First-principles data

L12 YPd3 was studied in r2SCAN meta-GGA, where its calculated band gap equals 0.00 eV. In experiments on it, the band gap is 0 eV (a metal, no gap).